DFT results

Compound & Symmetry & Case & Functional & Remark & Result \\
\hline
Si$_{0.5}$Ge$_{0.5}$(100)-(2×1) with one Cl per dimer atom & - & etch step Cl(g) → Cl (on the site's own Si), with the surface's Ge-Si parted (the first reaction of Cl• near the Si-Si back bond of (*Ge)(*Si)SiCl2; once the site has reacted with 1 Cl2), 1.22 nm² surface cell & HSE06-D3(BJ)//r2SCAN+rVV10 with a ωB97M-V cluster correction & not checked against measurements; includes the strain of a crowded layer; one random arrangement of the alloy; without the halogen atom's spin-orbit coupling & adsorption energy before reaction (negative if bound) -0.24 eV; reaction energy (from the separated reactants to the product) -2.41 eV \\
NaCl-type Zn$_{0.67}$Mg$_{0.33}$O with Sr substituting 4.17% of the cations & - & zero stress, one Zn$_{30}$Mg$_{16}$Sr$_2$O$_{48}$ special quasirandom structure (SQS) & r2SCAN+rVV10 & not checked against measurements & lattice constant a 4.280 Å \\
a-InGaO (In:Ga = 3:1) & - & O atom (bonded to 4 In at 2.11 to 2.25 Å), pristine, quenched model 7 & r2SCAN with semicore states & such values missed their lab check; a learned potential made the glass & quadrupole coupling C_Q of ¹⁷O 3.57 MHz \\
interstitial H near the interface of SiO2 on Si(001) (model 2) & - & 1.1 Å into the Si from interface 1, bonded to 2 Si at charge +1, bonded to 1 Si at charge -1 & HSE & one site in one model; a metastable level; includes a wider rearrangement of the stack; this method missed its lab check; includes rebonding & vertical level above valence band of Si (charge 0 to +1) 0.48 eV; relaxation energy after the vertical transition (charge 0 to +1) 0.40 eV; mass-weighted displacement ΔQ between the charge states (+1/0) 2.8 amu^½ Å \\
α-cristobalite SiO$_2$(101) surface with 4.9 single silanol groups per nm² & - & band of the Ta-O stretch of OH bonded to Ta (one mode per cell) at the reacting site after the step Ta-O-H* + HfCl4 → Ta-O-HfCl3* + HCl (earlier: TaCl5 binds at O-H and loses Cl as HCl, then H2O replaces the grafted group's Cl with OH, releasing HCl (four times)), cell area 1.6 nm² & r2SCAN+rVV10 & the product may have lower forms & mean length of the stretching bonds 1.867 Å; Cartesian force constant between the bond's two atoms (along the bond) 29.0 eV/Å² \\
cubic In$_2$O$_3$ & - & (N$_{\mathrm{O}}$–Ga$_{\mathrm{In}}$) defect complex, charge +2, spin 1/2, on the In site with 6 O at a mean 2.19 Å, about C1 symmetry, nucleus: N with 1 O at 1.36 Å, 1 Ga at 1.92 Å and 1 In at 2.54 Å, part of the defect and with the most spin & HSE & - & principal ¹⁴N hyperfine value (smallest in size) -3.07 MHz; principal ¹⁴N hyperfine value (middle in size) -6.33 MHz; principal ¹⁴N hyperfine value (largest in size) 103 MHz; core-polarization part of the isotropic ¹⁴N hyperfine coupling -36.3 MHz \\
rutile TiO2 & P42/mnm & F on O's site next to Mg on Ti's site, charge 0, spin 1/2, about C1 symmetry, nucleus: O with 3 Ti at 1.93 to 2.06 Å, 2.69 Å from the atom with the most spin, mean of 2 alike & HSE & this charge is never the stable one & principal ¹⁷O hyperfine value (smallest in size) -1.97 MHz; principal ¹⁷O hyperfine value (middle in size) -2.37 MHz; principal ¹⁷O hyperfine value (largest in size) -21.4 MHz; core-polarization part of the isotropic ¹⁷O hyperfine coupling 5.32 MHz \\
zinc blende GaAs & F$\bar{4}$3m & Mo$_{\mathrm{Ga}}$, ground-state configuration in each charge state & HSE & the spin is unsure & lowest principal value of the elastic dipole (positive if it expands the crystal) (charge 0) 0.8 eV; middle principal value of the elastic dipole (positive if it expands the crystal) (charge 0) 0.8 eV; highest principal value of the elastic dipole (positive if it expands the crystal) (charge 0) 1.9 eV \\
(111) face of bare platinum & - & ordered monolayer of the alcohol C8H18O (R-OH → RO* + ½ H2, R = octyl), Γ = 3.75 molecules nm⁻², 1/cell & rev-vdW-DF2 & not checked against measurements & reaction energy per molecule (from the uncoated surface and the gas, negative if favourable) -0.28 eV; reaction energy per area (from the uncoated surface and the gas, negative if favourable) -1.1 eV/nm²; work function of the uncoated surface 5.99 eV \\
amorphous In-Ga-Zn oxide (In:Ga:Zn = 1:4:1) & - & Ga atom (bonded to 5 O at 1.88 to 2.15 Å), defect-free, quenched sample 7 & LAK on r2SCAN geometries & such values missed their lab check; a learned potential made the glass; the sign means little, as η is near 1 & quadrupole coupling C_Q of ⁷¹Ga -19.1 MHz \\
gas-phase proton-transfer reaction MoO(CH$_3$O)$_2$Cl$_2$ + CH$_3$OH → MoO(CH$_3$O)$_3$Cl + HCl & - & - & PW6B95-D3(BJ)//ωB97X-D3(BJ) & the same calculation in ωB97M-V missed its lab check on activation energies; the saddle lies below the separated products & activation enthalpy at 298 K (from separated reactants, singlet path) 1.2 kJ/mol \\
Ge(111) with a single hydrogen atom chemisorbed on each first-layer germanium atom & - & etch step (*Ge)Ge(OH)3 + HCl(g) → *GeH + GeCl(OH)3(g) (HCl breaking the last Ge-Ge back bond), 1.25 nm² surface cell & transition-state theory on RPBE//r2SCAN+rVV10 & r2SCAN+rVV10 missed its lab check on barriers & log10 of the rate of crossing the barrier in s⁻¹ (from the gas at 1 Torr, per free site, 25 °C) -25.5; log10 of the rate of crossing the barrier in s⁻¹ (from the gas at 1 Torr, per free site, 250 °C) -13.9; log10 of the rate of crossing the barrier in s⁻¹ (from the gas at 1 Torr, per free site, 600 °C) -7.7 \\
a-GaZnO (Ga:Zn = 1:2) & - & Zn atom (bonded to 4 O at 1.89 to 2.09 Å), pristine, quenched model 4 & r2SCAN with semicore states & such values missed their lab check; a learned potential made the glass & quadrupole coupling C_Q of ⁶⁷Zn 25.2 MHz \\
a single Zr adatom at a B step (with a triangular microfacet) of Zr(0001) & - & - & GGA-PBEsol & the same calculation in r2SCAN+rVV10 missed its lab check on metal adatoms & adsorption energy at the step's foot, from the free atom (negative if bound) -6.607 eV \\
clean (110) surface of molybdenum & - & band of the rock of CH3 bonded to In and Mo (the higher in wavenumber of 2 such; one mode per cell) at the reacting site after the step InMe3 → InMe2* + Me*, cell area 1.1 nm² & rev-vdW-DF2 & not checked against measurements; the product may have lower forms & infrared intensity (per cell, field normal to the surface) 0.0 km/mol \\
hydroxylated monoclinic HfO2(-111), with 2.3 terminal OH and 2.3 bridging OH per nm² & - & band of the Hf-O stretch of OH bonded to two Hf (mixed with the antisymmetric Hf-O stretch of O bonded to three Hf and Mo; one mode per cell) at the reacting site after the step O-H* + MoF6 → O-MoF5* + HF, 1.3 nm² cell & r2SCAN+rVV10 & such values missed their lab check in r2SCAN+rVV10; other bonds also changed, which the equation doesn't show; the product may have lower forms; less sure, as it couples to atoms that were held & harmonic wavenumber 582 cm-1 \\